First-principles data

Within PET-MAD-S 1.6 (machine-learned potential), Cu2ZnSnSe3Te (space group Cm) (-1.2% (001) biaxial strain) (remark: without LO-TO splitting) is found to have an ω_max(Γ) of 216 cm^-1. Mg3Hf3NiPd5 (space group Cmm2) (at 4 GPa) was studied in r2SCAN (remark: without LO-TO splitting), where its ω_max(Γ) equals 287 cm^-1. Within BEEF-vdW, Cu2CdSnSe3Te (space group Cm) (-0.5% (010) biaxial strain) (remark: without LO-TO splitting) is found to have an ω_max(Γ) of 204 cm^-1. MgCd2S3 (space group P-3m1) was studied in LDA+U (remark: without LO-TO splitting), where its ω_max(Γ) equals 321 cm^-1. SnCdTe2 (space group P3m1) (+1.5% (0001) biaxial strain) was studied in r²SCAN+rVV10 (remark: without LO-TO splitting), where its ω_max(Γ) equals 173 cm^-1. AgSeO3 (space group P2_1/m) (+4.5% (001) biaxial strain) was studied in PBEsol (remark: without LO-TO splitting), where its ω_max(Γ) equals 804 cm^-1. Within r2SCAN, hexagonal close-packed lutetium (+3% equibiaxial strain in (11-20), other strain components zero) (remark: without LO-TO splitting) is found to have an ω_max(Γ) of 114 cm^-1. Within GAM, Tl2SnTe (space group I-42d) (remark: without LO-TO splitting) is found to have an ω_max(Γ) of 125 cm^-1. Cs2K2ZnP2 (space group R-3m) was studied in PBEsol (remark: without LO-TO splitting), where its ω_max(Γ) equals 410 cm^-1. Within HISS, SrMgS2O8 (space group R-3) (remark: without LO-TO splitting) is found to have an ω_max(Γ) of 1248 cm^-1. CsLuO2 (space group R-3m) was studied in SG4 (remark: without LO-TO splitting), where its ω_max(Γ) equals 470 cm^-1. Li2SrPbBi2 (space group P-3m1) was studied in PBEsol (remark: without LO-TO splitting), where its ω_max(Γ) equals 289 cm^-1.